First-principles data

Crystal; Space group; Case; Method; Remark; Result
trigonal Ir3Si2; P-3m1, #164; ε_biax = -1% in the (0001) plane; DFT-PBEsol; -; cell volume per atom 13.9 Å³ per atom
rhombohedral BaP2Ti; R-3m, #166; using the BaHfP2 cell parameters; rev-vdW-DF2; -; "density of states N(E) averaged over approximately EF ± 0.2 eV 0.262 states/eV per atom; Fermi-surface average of vF 4.525 10⁵ m/s"
hexagonal Co2In; P63/mmc, #194; -; PET-OMat-S (machine-learned potential); without LO-TO splitting; ω_max(Γ) 255 cm^-1
Ni3Pd6Sn2Bi; P3m1; -; DFT-r2SCAN; -; cell volume per atom 15.4 Å³ per atom
hexagonal Mo3NiRu2; P-6m2, #187; -; PET-OMat-S (machine-learned potential); -; heat of formation 0.11 eV per atom
tetragonal Na2Se4SnZn; I-42m, #121; 100% unlike-species pairs, I-42m ordering; DFT-HSE06; -; computed bandgap energy 2.42 eV
tetragonal Au8Ge; I4/mmm, #139; -; DFT-HSE06; -; heat of formation 0.05 eV per atom
RuNb3C2N2; P3m1; -; GAM; -; heat of formation 0.17 eV per atom
ZnPbH6; R-3m; -; DFT-HSE06; doubtful: it includes the strain energy of another functional's geometry; heat of formation 0.69 eV per atom
PdNi2Au2In; P3m1; -; SevenNet-l3i5 (machine-learned potential); -; "C44 11.86 GPa; isotropic Poisson ratio (VRH) 0.426; longitudinal acoustic velocity (polycrystalline average) 3.726 km/s; vt (polycrystal) 1.334 km/s; Debye characteristic temperature from elastic data 179.7 K"
PtTa2S4Se2; C2/m; -; TM; -; computed bandgap energy 0.00 eV
tetragonal AlNaSe4Si; I-4, #82; -; DFT-HSE06; -; cell volume per atom 26.5 Å³ per atom
hexagonal S4Sb3; P63/m, #176; -; PBEsol+D4+SOC; -; density of states N(E) averaged over approximately EF ± 0.4 eV 0.380 states/eV per atom
tetragonal AsFeO6Sr2; I4/m, #87; NM calculation; HLE17; -; "power reflection coefficient at 589 nm 18.42 %; n at 589 nm 2.241; imaginary refractive index (589 nm) 0.696; n at 193 nm 1.679; imaginary refractive index (193 nm) 0.530"
orthorhombic Ge2SeTe2; Cmc21, #36; -; vdW-DF2; -; computed bandgap energy 0.00 eV
C4H4N6Te5; P21/c; -; DFT (LDA); -; CBM effective mass 1.39 m0